DFT results

lithium silver lanthanum oxide (LiAg2La3O6) (space group C2/m, No. 12) / AM05 (remark: doubtful: it includes the strain energy of another functional's geometry) / formation energy from the elements: -2.46 eV/atom
HfZr2TiN4 (space group Pmm2) / vdW-DF2 (remark: doubtful: it includes the strain energy of another functional's geometry) / formation energy from the elements: -1.83 eV/atom
MgHgO2 (space group P63/mmc) / MS0 / formation energy from the elements: -1.68 eV/atom
Y2SiSe (space group P4/mmm, No. 123) / GGA-PBEsol / formation energy from the elements: -1.38 eV/atom
LaSeO3F (space group P-1) / r2SCAN+D4 (remark: doubtful: it includes the strain energy of another functional's geometry) / formation energy from the elements: -2.56 eV/atom
hafnium gallium arsenide (Hf2GaAs3) (space group P-4m2, No. 115) / LDA (remark: doubtful: it includes the strain energy of another functional's geometry) / formation energy from the elements: -0.79 eV/atom
CaMgGe (space group F-43m) / RPA@r2SCAN / formation energy from the elements: -0.53 eV/atom
Zr3SiSe (space group Cmcm) / r²SCAN / formation energy from the elements: -0.96 eV/atom
Ga2AlB2N5 (space group Imm2, No. 44) / optB88-vdW / formation energy from the elements: -0.89 eV/atom
strontium indium phosphide (SrIn2P2) (space group R-3m, No. 166) / GGA-PBEsol / formation energy from the elements: -0.62 eV/atom
zirconium vanadium silicide (ZrVSi) (space group P4/nmm, No. 129) / PET-OMAD-S (machine-learned potential) / formation energy from the elements: -0.81 eV/atom
Ta2W3IrAl2 (space group P4mm) / BLYP (remark: doubtful: it includes the strain energy of another functional's geometry) / formation energy from the elements: -0.14 eV/atom
intermetallic V2TaSn (space group Cmcm, No. 63) / HSE06 / formation energy from the elements: -0.15 eV/atom
niobium iridium silicide (NbIr3Si4) (space group R3, No. 146) / HSE06 / formation energy from the elements: -0.61 eV/atom
NaGeP (space group R3m, No. 160) / GGA-PBEsol / formation energy from the elements: -0.29 eV/atom
MoNiGe (space group P-6m2) / HSE06 / formation energy from the elements: -0.03 eV/atom